First-principles data

r²SCAN run on intermetallic Mg3Y3PdGa2 [P31m], neutral v_{Y} center, 27-atom host supercell finished: mean outward shift of the defect site's first shell of neighbours = -0.025 Å, largest shift of a host atom = 0.242 Å
GGA-PBEsol run on Hg2STe2Zn [Cm], neutral v_{S} center (next to 1 Hg and 3 Zn), 36-atom host supercell finished: mean outward shift of the defect site's first shell of neighbours = 0.140 Å, largest shift of a host atom = 1.655 Å